Computed values

Task: estimate the MEAM (force field) result for MnFe₂Co₄Ni₅ [Pmmm, orthorhombic] (under 4 GPa).
Answer: volume per atom 11.0 Å³/atom

Q: What does rev-vdW-DF2 give for Sn₅Ge₃O₈ [Cm, monoclinic] (under 0.5 GPa) (remark: doubtful: the cell's symmetry or starting geometry may have kept it from a lower structure)?
A: The volume per atom is 16.4 Å³/atom.